{"formula": "Ta3TiC", "sg": "Pm, no. 6", "xc": "DFT (PBEsol)", "volume [Å³/atom]": 14.9}
{"formula": "GaFeMg", "sg": "C2/m, no. 12", "xc": "DFT (r2SCAN)", "remark": "the magnetic order is undecided", "net magnetic moment [μB/atom]": 0.00}
{"formula": "L12 Ni3Ge", "sg": "Pm-3m", "xc": "DFT (r2SCAN)", "bulk modulus [GPa]": 215}
{"formula": "GaMn2C MAX phase", "xc": "DFT (r2SCAN)", "density [g/cm³]": 7.05, "energy above competing phases [meV/atom]": -15, "cohesive energy [eV/atom]": 4.40, "states at Fermi level [per eV per atom]": 0.39, "experiment": "density 6.96 g/cm³ (theoretical density from lattice parameters)"}